DFT results

With r²SCAN, we obtain for tetragonal lanthanum europium iron carbide LaEu3Fe4C4 in I4mm a magnetic moment per atom of 2.15 μB per atom. With HSE06, we obtain for trigonal MoPt2Au2 intermetallic in P-3m1 a lowest q = 0 optical phonon frequency ν_opt (minus sign if imaginary) of 31.89 cm⁻¹.